Computed values

According to r2SCAN, Ca6HfS8 [Fm-3m] has a net moment of 0.00 μB/atom. According to HSE06, strontium lanthanum aluminate [Cmcm, orthorhombic] has a net moment of 0.00 μB/atom. At the r2SCAN level, the Ti-Tl compound Ti5Tl [Cmmm, orthorhombic] shows a net moment of 0.00 μB/atom. According to r2SCAN+rVV10, AgHg2GaS4 (silver mercury gallium sulfide) [I-42m, tetragonal] has a net moment of 0.00 μB/atom. According to r2SCAN, CuAu-ordered In0.5Al0.5As [P-4m2, tetragonal] has a net moment of 0.00 μB/atom. According to HSE06, InLiSiO4 olivine has a net moment of 0.00 μB/atom. According to r2SCAN, CuAu-I ordered InGaAs2 [P-4m2] has a net moment of 0.00 μB/atom. According to r2SCAN+rVV10, Hg3GeI2 [Cmce, orthorhombic] has a net moment of 0.00 μB/atom.